Simulation summary

Mg2CdAs2O8 (space group #2) was studied in r2SCAN (remark: doubtful: it includes the strain energy of another functional's geometry), where its formation energy per atom equals -1.98 eV atom⁻¹. Within MACE-MPA-0 (machine-learned potential), HfAu5Zn4 (space group P4/mmm) is found to have a formation energy per atom of -0.28 eV atom⁻¹.